Computed values

We ran r2SCAN on gallium on the aluminum site near the interface of a-Al2O3 on a-In3GaZn2O8 (d = 2.3 Å from interface 2 into a-Al2O3, local coordination 4 × O) (remark: one site in one model; shallow levels aren't counted) and found that its thermodynamically stable charge state for all Fermi levels in the gap of amorphous In3GaZn2O8 is 0.00 e.

When indium interstitial near the heterointerface of an amorphous HfO2 film on amorphous In3GaZn2O8 (2.3 Å into the amorphous In3GaZn2O8 from interface 1, bonded to 5 O at charge +3, bonded to 1 In + 4 O at charge +1) is calculated with r2SCAN (remark: one site in one model; shallow levels aren't counted; includes a wider rearrangement of the stack), the thermodynamically stable charge state for all Fermi levels in the gap of amorphous In3GaZn2O8 is 3 e.